β-Si<sub>3</sub>N<sub>4</sub>, Ga<sub>Si</sub> defect, q = -1 by r2SCAN + T-matrix (remark: not checked against measurements; the defect's scattering is probably a little low; a charged defect's resonance can depend on the cell's size; this method makes the pure crystal's conductivity far too high) → lowest resonance frequency in phonon scattering from the phase shifts, including broad resonances 5.2 THz
the reaction CH2CHCHC* → CHCHCHC* + H* on Al-terminated Ni2Al3(10-11) by r2SCAN+rVV10//rev-vdW-DF2 (remark: not checked against measurements) → ΔE<sub>rxn</sub> (species adsorbed separately) 0.01 eV
amorphous In-Ga oxide (In:Ga = 1:2), O atom (bonded to 2 In and 2 Ga at 1.83 to 2.62 Å), defect-free, quenched sample 7 by r²SCAN (remark: such values missed their lab check; a learned potential made the glass) → ¹⁷O C_Q -3.36 MHz, quadrupolar asymmetry parameter η<sub>Q</sub> 0.62
dissociation of adsorbed AlH(CH<sub>3</sub>)<sub>2</sub> into adsorbed Al(CH<sub>3</sub>)<sub>2</sub> and H on Al/Sc-terminated Al<sub>3</sub>Sc(111) at a preadsorbed Sc coverage of 10.3 nm⁻², slab area 1.16 × 10⁻¹⁴ cm² per cell by harmonic transition-state theory on RPBE//rev-vdW-DF2 (remark: the program warned about an electronic state) → log10 of the reverse rate constant in s⁻¹ at 300 °C, per site at unit coverages 6.4
OsSi (space group Pm-3m, No. 221), self-supporting film (orientation (100), thickness 0.44 nm), 3-atomic-layer slab, Si termination on both surfaces, 300 K, current ∥ [011] by r²SCAN (remark: not checked against measurements) → ballistic conductance per unit width at E − E<sub>F</sub> = -0.2 eV 4.62 G₀/nm, ballistic conductance per unit width at E − E<sub>F</sub> = -0.1 eV 4.36 G₀/nm, ballistic conductance per unit width at E − E<sub>F</sub> = +0.1 eV 5.05 G₀/nm, ballistic conductance per unit width at E − E<sub>F</sub> = +0.2 eV 4.97 G₀/nm
the reaction RhF6* → RhF5* + F* on Rh(111) precovered with 15.9 Zn per nm², 1.01 nm² cell by r2SCAN+rVV10//rev-vdW-DF2 (remark: the same calculation in rev-vdW-DF2 missed its lab check on clean surfaces' barriers; the slab's lower magnetic state isn't used; further bonds break past the saddle) → apparent activation energy relative to the gas-phase reactant -5.99 eV
wurtzite GaN, Li<sub>Ga</sub>-Li<sub>i</sub> complex, charge +1, spin 1, about Cs symmetry, nucleus: Ga with 4 N at 1.92 to 1.94 Å, 1.94 Å from the atom with the most spin, mean of 2 alike by DD-PBE0 on HSE06 geometries (remark: the isotropic part lacks core polarization) → isotropic hf interaction constant a of ⁶⁹Ga -50.4 MHz, dipolar hyperfine coupling T(⁶⁹Ga) (A∥ = A<sub>iso</sub> + 2T) 0.90 MHz
bare Si0.5Ge0.5(100), with buckled dimers (p(2×2)), Cl atom (bonded to Si; Cl-Si 2.20 Å) of intact adsorbed Si2Cl6, coverage 0.82 per nm² by r2SCAN ΔSCF on r2SCAN+rVV10 geometries (remark: not checked against measurements; one random arrangement of the alloy; at best metastable, as a reacted form is lower) → Cl 2p3/2 core-level shift (CLS) from the line of Cl bound to Si in gas-phase Si<sub>2</sub>Cl<sub>6</sub> -3.29 eV, initial-state component of the Cl 2p3/2 binding energy shift with respect to Cl bound to Si in gaseous Si<sub>2</sub>Cl<sub>6</sub> -1.22 eV, final-state relaxation contribution to the Cl 2p3/2 chemical shift from chlorine bonded to silicon in the free Si<sub>2</sub>Cl<sub>6</sub> molecule -2.07 eV
In-Zn-O in the amorphous phase (In:Zn at. ratio 1:3), Zn atom (bonded to 5 O; 3.93 Å from the defect) at interstitial H (charge +1; as a hydroxyl; nearest metals Zn at 2.2 Å, Zn at 2.3 Å, Zn at 2.5 Å, Zn at 2.7 Å and Zn at 2.7 Å) by LAK on r2SCAN geometries (remark: such values missed their lab check; a learned potential made the glass) → ⁶⁷Zn quadrupole coupling constant (C_Q) -7.6 MHz
H-terminated 4H-SiC(0001) (one H per surface Si atom), etch step (*C)2Si(OH)2 + H2O(g) → (*C)Si(OH)3 + *CH (H2O breaking the Si-C back bond; once the site has reacted with 1 H2O), simulation box with 0.98 nm² in-plane area by HSE06-D3(BJ)//r2SCAN+rVV10 (remark: r2SCAN+rVV10 missed its lab check on barriers; on the hexagonally stacked one of this polytype's two terraces) → activation barrier relative to the adsorbed reactants 2.28 eV, transition-state energy relative to the separated reactants 1.89 eV, backward barrier 2.32 eV
α-quartz SiO<sub>2</sub>(10-10) with 7.6 vicinal SiOH/nm², band of the antisymmetric Si-O stretch of O bonded to two Si (one mode per cell) at the reacting site after the step O-H* + SiMe3(NMe2) → O-SiMe3* + HNMe2, computational cell 1.3 nm² in area by rev-vdW-DF2 (remark: the product may have lower forms) → bond length averaged over the stretching bonds 1.658 Å
regular Ge-Ge bond near the Ge(001)/GeO<sub>2</sub> interface (nitrided GeO<sub>2</sub>), 1.1 Å into the Ge from interface 2, at a site bonded to 3 Ge + 1 N by HSE06 (remark: one site in one model; one charge is only metastable; this method missed its lab check) → ε(+2/0) − E<sub>VBM</sub>, Ge -0.58 eV, (+2/0) charge transition level below the CBM of Ge 1.24 eV, E<sub>t</sub> − E<sub>v</sub> (+2/0), a-GeO<sub>2</sub> 2.77 eV, (+2/0) charge transition level below the CBM of amorphous GeO<sub>2</sub> 2.42 eV
zinc-blende BN, Be<sub>B</sub>-V<sub>N</sub> complex, charge +1, spin 1/2, about C3v symmetry, nucleus: B with 4 N at 1.55 to 1.61 Å, 2.4 Å from the atom with the most spin, mean of 3 alike by HSE06 (remark: in a test radical the isotropic part was over 25% off the all-electron value) → isotropic hyperfine parameter a for ¹¹B 4.09 MHz, dipolar hyperfine coupling T of ¹¹B (A∥ = a<sub>iso</sub> + 2T) 0.82 MHz
Al(CH<sub>3</sub>)<sub>3</sub>* → Al(CH<sub>3</sub>)<sub>2</sub>* + CH<sub>3</sub>* on (CH<sub>3</sub>)<sub>3</sub>CN/Mo(321) ((CH<sub>3</sub>)<sub>3</sub>CN precoverage = 3.0 nm⁻²), slab area 1.67 × 10⁻¹⁴ cm² per cell by RPBE//rev-vdW-DF2 (remark: it may split as it lands; the layer has a lower arrangement that the search missed; the layer rearranges into a higher form than its reference, and a lower one may exist; the search may have missed a lower arrangement of the layer; the reactant is unbound in this method, so this means little) → activation energy from the adsorbed reactant 0.87 eV
α-Al2O3 (space group R-3c), C on Al's site next to Y on Al's site, charge 0, spin 1/2, about C1 symmetry, nucleus: O with 1 C at 1.38 Å and 3 Al at 1.95 to 2.18 Å, 1.38 Å from the atom with the most spin by r2SCAN on HSE06 geometries → ¹⁷O quadrupolar coupling constant C<sub>Q</sub> -8.87 MHz, Voronoi spin population of the atom 0.062 electrons
amorphous In-Ga-Zn-O (In:Ga:Zn = 4:1:1), O atom (bonded to 4 In at 2.15 to 2.30 Å), quenched structure 7, no defects by HSE06 on r2SCAN geometries (remark: such values missed their lab check; a learned potential made the glass) → ¹⁷O C_Q -2.66 MHz